Simulation summary

compound & symmetry & system & functional & remark & result \\
\hline
subsurface H migration toward the Si-terminated (111) surface of TiSi$_2$ (C54) & - & axes a < b < c, the most weakly bound atom of an adsorbed layer of 10.3 H atoms/nm² (7 per cell), with the others left on the surface, from its most stable site 2.15 to 4.3 Å deep to that up to 2.15 Å deep & RPBE on rescaled rev-vdW-DF2 geometries & not checked against measurements; the clean surface is partly reconstructed; the shallow and deep sites lie at nearly one depth; the layer reconstructs the surface, and other reconstructions may be lower & overall barrier height excluding zero-point energy 0.11 eV \\
wurtzite GaN alloyed with Nd at 8.33% of the cation sites & - & σ = 0, single SQS configuration, Ga$_{44}$Nd$_4$N$_{48}$ & hybrid DFT (HSE06) & not checked against measurements & static dielectric tensor component ε$_{11}$ = ε$_{22}$ at constant strain (3 ∥ c) 10.18; static dielectric tensor component ε$_{33}$ at fixed strain 11.59 \\
single Bi atom on unsupported 1H-phase WSe$_2$ monolayer with one substitutional O at an upper-face Se site & - & adatom arriving from the upper side, at its relaxed position & r2SCAN+rVV10 & this method missed its lab check & z − z$_{mid}$, with z$_{mid}$ the mid-plane of the sheet 4.18 Å \\
SiH2(NEt2)2 adsorbed on hydroxylated hexagonal La2O3(0001), with 10.0 OH per nm² & - & associative (non-dissociative) adsorption at 0.83 nm⁻² & HSE06-D3//r2SCAN+rVV10 & not checked against measurements; one of several forms of this termination; the surface is metastable, as it has a lower form; a bond of the surface opens & binding energy to the surface (negative if bound) -1.71 eV \\
model of the native oxide film on cobalt, wurtzite CoO(0001) with bridging OH at a surface density of 5.7 nm⁻² & - & reaction Ru(tmm)(CO)3 → C7H5O3Ru* + H* (by C-H scission, and then H2O leaves to the gas; Ru(tmm)(CO)3 = tricarbonyl(trimethylenemethane)ruthenium) at a full inhibitor layer of acetylacetone (enol) (bound by Hacac + OH* → C5H7O2* + H2O; 2.8 per nm²), less one molecule per cell,, at a gas pressure of 10 Pa, in a 1.40 nm² simulation cell & transition-state theory on HSE06-D3(BJ)//r2SCAN+rVV10 & not checked against measurements; other bonds change too; with estimated vibrations & Arrhenius activation energy for desorption of the gaseous product at 250 °C 0.79 eV; log10 of the rate coefficient for desorption of the gaseous product in s⁻¹ at 250 °C 9.2 \\
freestanding anatase (I41/amd) TiO$_2$ (100) slab with 8 cation layers & - & 2 by 1 cell, top and bottom faces each with 4 × (O removed, NH put in its place) per 72 Å² cell & r2SCAN+rVV10 & not checked against measurements & average metal–nitrogen bond distance for surface N bonded to 3 cations 1.94 Å; mean QTAIM charge of surface N with 3 nearest-neighbour cations -1.45 e; average metal–NH$_2$ bond length of surface μ_2-NH$_2$ 2.13 Å; mean QTAIM charge of surface NH$_2$ with 2 nearest-neighbour cations -0.53 e; average metal–oxygen bond distance for surface O bonded to 2 cations 1.84 Å; mean QTAIM charge of surface O with 2 nearest-neighbour cations -1.08 e \\
single Re adatom on a free-standing pristine 1H-MoTe$_2$ monolayer & - & - & RPBE on r2SCAN+rVV10 geometries & the same calculation in r2SCAN+rVV10 missed its lab check; a second code binds it more weakly & binding energy at the global-minimum site with respect to the free atom, positive if bound 4.00 eV; energy at the penetration transition state, referenced to the free atom -0.72 eV \\
bare monoclinic HfO2(-111) & - & top Hf atom (originally bonded to 6 O) carrying 4 hfac (the surface has 4 H on its O atoms), 1.31 nm² cell & r2SCAN+rVV10 & a state may be metastable; crowded by its periodic images & Bader net atomic charge (NAC) of Hf 2.76 e; total Bader charge of the ligands -3.19 e; Hf atom outward displacement 2.28 Å; bond length from the Hf atom to its nearest bonded surface atom 1.92 Å; number of surface bonds retained by the Hf atom 2 \\
the aqueous cleavage of the Si-N bond of Si(OPO(OH)2)(OH)2-NHSiH3 (a cluster model of nitride in phosphoric acid) by HF2⁻ & - & 3 further explicit waters, etchant at 1 mol/L, an alternative to the lowest path found, associative path & LC-ωPBE-D3(BJ)/SMD//B3LYP-D4 & this method missed its lab check; ωB97M-V's Si-N barriers are far below those from measured etch rates & activation free energy at 25 °C (largest rise from the reactants or any earlier minimum) 31.1 kJ/mol \\
monolayer α-In$_2$Se$_3$ & - & at +2% biaxial strain, uniform polarization reversal at fixed lattice, starting with the fourfold metal below and sixfold above, s is the path length over all atoms & r2SCAN+rVV10 & not checked against measurements & electrostatic potential difference at s = 2.01 Å (top vacuum minus bottom vacuum) -0.58 V; electrostatic potential difference at s = 2.3 Å (top vacuum minus bottom vacuum) -0.33 V; electrostatic potential difference at s = 2.55 Å (top vacuum minus bottom vacuum) 0.00 V \\
cubic Ag & Fm$\bar{3}$m & Al_Ag at the ISF on the (111) plane, with respect to the same site in the bulk & PBEsol on rescaled r2SCAN geometries (VASP) & not checked against measurements & site energy ΔE in a hexagonal (ABA) stacking environment, 1.2 Å from the central plane of the planar defect -0.035 eV; site energy at 3.6 Å from the fault center (cubic stacking) -0.011 eV \\
asymmetric 43.2° grain boundary (5 -8 4)/(-10 -2 1) (Σ35) in CsCl-type RhAl & - & - & DFT (r2SCAN) & - & interfacial excess volume per unit area 0.44 Å; shortest Al-Al contact 2.54 Å; nearest-neighbour Al–Rh spacing (minimum) 2.37 Å; shortest Rh-Rh contact 2.71 Å \\
Si0.5Ge0.5(100), with OH on each dimer's Si and H on its Ge, on alternate sides of the row & - & reaction OH* + BuSH → SBu* + H2O (BuSH = butanethiol), at a gas pressure of 10 Pa, in a 1.22 nm² simulation cell & transition-state theory on optB88-vdW//r2SCAN+rVV10 & r2SCAN+rVV10 missed its lab check on sticking probabilities; one random arrangement of the alloy; with estimated vibrations & Arrhenius activation energy at 250 °C, relative to the adsorbed state 1.34 eV; log10 of the first-order rate constant for reaction of the adsorbed species, in s⁻¹, at 250 °C -1.3; log10 k$_r$ (reverse reaction, k$_r$ in s⁻¹) at 250 °C 1.5; log10 of the reactive uptake coefficient at 250 °C -12.2 \\
gas-phase dissociative ionization e⁻ + SiMe2(iPr) → SiMe2 + iPr⁺ + 2 e⁻ & - & - & ωB97M-V//ωB97X-D3(BJ) & not checked against measurements & thermochemical threshold E$_{th}$(0 K) 9.46 eV \\
trimethylsiloxy-functionalized α-cristobalite SiO$_2$(101) (2.4 OSiMe3 and 2.4 OH per nm²) with adsorbed Si$_2$H$_6$ & - & associative (non-dissociative) adsorption at 0.61 nm⁻² & rev-vdW-DF2//r2SCAN+rVV10 & not checked against measurements; one of several forms of this termination & binding energy to the surface (negative if bound) -0.34 eV \\
isolated Re atom on free-standing Stone-Wales-defected graphene & - & adatom at its adsorption site, supercell with 72 sheet atoms & r2SCAN+rVV10 & - & work function of the face carrying the atom 4.27 eV \\
Si(100)(2×1) with two Cl atoms per dimer (one on each Si) & - & etch step (*O)(*Si)(*SiCl)SiCl + HCl(g) → (*O)(*SiCl)SiCl2 + *SiH (HCl breaking the Si-Si back bond; O inserted in one of its back bonds), simulation cell of 1.18 nm² & r2SCAN+rVV10 & - & r(Si–Cl) (newly formed bond, product) 2.03 Å; r(Si–H) (newly formed bond, product) 1.47 Å \\
low-density amorphous structure of InGaZnO$_4$ at 5.53 grams per cubic centimetre & - & O atom (neighbours Ga at 1.80 Å (which has 4 O), Zn at 1.94 Å (4 O), In at 2.22 Å (6 O); 2.55 Å from the defect) at an O vacancy holding two H (charge +1; as two H on metals; the missing O was bonded to 2 In, 1 Ga and 1 Zn; nearest metals Ga at 1.7 Å, Zn at 2.0 Å, In at 2.6 Å, In at 2.9 Å and Ga at 3.1 Å) & HSE06 on r2SCAN geometries & a learned potential made the glass; the structure isn't a minimum in HSE06; this form is never the stable one in HSE06 & ¹⁷O a$_{iso}$ -18.6 MHz; smallest-magnitude principal component of the oxygen-17 hyperfine interaction -11.1 MHz; principal value of A(¹⁷O) with the second-largest magnitude -11.3 MHz; ¹⁷O hyperfine principal value (largest in magnitude) -33.4 MHz \\
free pair of neutral tungsten and rhenium atoms & - & state: lowest found, energy reference: free atoms & scalar-relativistic r2SCAN & not checked against measurements; lacks spin-orbit coupling, which matters here & interaction energy at a separation of 1.8 Å -1.721 eV; interaction energy at a separation of 2 Å -3.608 eV \\
oxygen vacancy (V_O) close to the interface between amorphous Al$_2$O$_3$ and amorphous InGa$_3$Zn$_2$O$_8$ & - & a-Al$_2$O$_3$ side, 0.4 Å from interface 2, local coordination 2 Al + 1 Ga + 1 In & hybrid DFT (HSE06) & one site in one model; one charge is only metastable; includes a wider rearrangement of the stack; not converged with the cell's size; a lower structure may be missing; this method missed its lab check & +2/+1 CTL referenced to the VBM of amorphous InGa$_3$Zn$_2$O$_8$ 4.52 eV; (+2/+1) charge transition level below the CBM of amorphous InGa$_3$Zn$_2$O$_8$ -1.66 eV; +2/+1 CTL referenced to the VBM of amorphous Al$_2$O$_3$ 4.15 eV; (+2/+1) charge transition level below the CBM of amorphous Al$_2$O$_3$ 1.28 eV \\
Ru growth on Ru(0001) by thermal ALD with dicarbonyl(cyclopentadienyl)(methyl)ruthenium(II) followed by HCOOH & - & doses: 10 Pa for 2 s then 100 Pa for 10 s, with 5 s purges & a mean-field microkinetic model on r2SCAN+rVV10//rev-vdW-DF2 (worse than guessing on published processes) & this model missed its lab check; the model has no sink for the precursor's carbon, so any that stays limits growth; self-limited growth, with solid C favoured & net growth per cycle (GPC) of Ru at 400 °C 0.78 atoms/nm² \\
GaN in the flat-layer P6_3/mmc-type hexagonal structure (planarity imposed), 41.7% of cation sites occupied by Lu & - & σ = 0, single SQS configuration, Ga$_{28}$Lu$_{20}$N$_{48}$ & DFT (PBEsol) & not checked against measurements & total energy relative to the wurtzite structure 161.2 meV per formula unit \\
free pair of neutral chromium and hafnium atoms & - & lowest-lying electronic state obtained & scalar-relativistic r2SCAN & - & E$_{HOMO}$ at R = 0.7 Å -5.02 eV; E$_{HOMO}$ at R = 0.8 Å -5.28 eV; E$_{HOMO}$ at R = 0.9 Å -4.75 eV; E$_{HOMO}$ at R = 1 Å -4.44 eV; E$_{HOMO}$ at R = 1.1 Å -4.25 eV; E$_{HOMO}$ at R = 1.2 Å -3.48 eV \\
free pair of neutral germanium and cadmium atoms & - & state: lowest found, energy reference: free atoms & scalar-relativistic ωB97M-V & not checked against measurements & interaction energy at a separation of 0.3 Å 9451.7 eV; interaction energy at a separation of 0.4 Å 4449.5 eV; interaction energy at a separation of 0.45 Å 3182.1 eV; interaction energy at a separation of 0.5 Å 2262.0 eV; interaction energy at a separation of 0.6 Å 1222.3 eV; interaction energy at a separation of 0.7 Å 719.8 eV \\
tetragonal AlBaGeF & P4/nmm & r²SCAN geometry & DFT (r2SCAN) & - & average Fermi velocity 4.55 ×10⁵ m/s \\
STHs (O-O peroxide defect, q = +2) in a-In-Zn-O (In/Zn = 2/1) & - & on atoms within a few Å of an O site at the top of the valence band, originally bonded to Zn at 1.98 Å, Zn at 1.98 Å, In at 2.09 Å, In at 2.21 Å, Fermi level at the conduction band minimum, against the perfect film & DD-PBE0 & a learned potential made the glass; not checked against measurements, and a related check on crystals missed; one site in one model & formation energy at charge +2 2.98 eV \\
polar orthorhombic HfO$_2$ (space group 29) with cation-site Ca at 3.12% and compensating O vacancies on 1.56% of the O sublattice & - & (001) layer under equibiaxial strain of -3%, one Hf$_{31}$CaO$_{63}$ special quasi-random cell, domain-wall-free polarization reversal through the tetragonal phase & r2SCAN+rVV10 & - & average volume per cation in the transition-state structure 31.85 Å^3; theoretical bandgap (at the transition state) 4.39 eV \\
gaseous ZnMe(Me-amd) & - & Me-amd: N,N'-dimethylacetamidinato & PBE0-D3(BJ) & - & μ 2.62 D; highest occupied molecular orbital eigenvalue, ε$_{HOMO}$ -5.71 eV; theoretical frontier orbital energy gap 5.40 eV; ZPE correction to the electronic energy 435.5 kJ/mol; standard molar entropy S°_m(298 K) 463 J/(mol K); harmonic wavenumber of the strongest infrared band 1599 cm⁻¹ \\
cubic AlScCu$_2$ & Fm$\bar{3}$m & monocrystalline with (110) top facet, current flow in the plane of that facet and normal to [1$\bar{1}$0], zero surface specularity & r2SCAN + a Boltzmann size-effect model & not checked against measurements; its bulk resistivity comes from a calculation that missed its lab check & electrical resistivity as a 5 nm thin film at 295 K 19.6 μΩ cm; electrical resistivity as a 10 nm thin film at 295 K 16.6 μΩ cm; electrical resistivity as a 20 nm thin film at 295 K 15.0 μΩ cm \\
hydrogenation of the surface acac ligand to Hacac* by HCOOH*, leaving HCOO*, on Ni(111) & - & Hacac: acetylacetone (enol), acac: acetylacetonate & optB88-vdW//rev-vdW-DF2 & the same calculation in rev-vdW-DF2 missed its lab check & activation barrier from reactants adsorbed at infinite separation 0.01 eV \\
monoclinic (P21/c) HfO2 with La on 12.5% of the cation sites, Ge on 6.25% of the cation sites and compensating vacancies on 3.12% of the O sites & - & stress-free, one quasi-random Hf26La4Ge2O62 cell & r2SCAN+rVV10 & the monoclinic phase is strongly distorted & mean Born dynamical charge of La 4.28 e; mean Born dynamical charge of Hf 5.09 e; mean Born dynamical charge of Ge 4.23 e; mean Born dynamical charge of O -2.55 e \\
gaseous AsI & - & name: arsenic monoiodide & CCSD(T)//ωB97X-D3(BJ) & not checked against measurements; probably a little low, as the bonds to iodine come out too short & vertical first electron affinity 1.36 eV; vertical detachment energy (VDE) of the anion 1.50 eV \\